DFT results

## MoRh (P4/mmm), (110) surface, 7.7 Å film
MS0 results
WF: 4.50 eV